DFT results

When monoclinic TiMnCsBr6 in C2, #5 is calculated with r²SCAN+U+rVV10, the volume is 36.2 Å³ per atom. When hexagonal Ga5PdY3 in P-62m, #189 is calculated with DFT-r2SCAN, the volume is 19.7 Å³ per atom.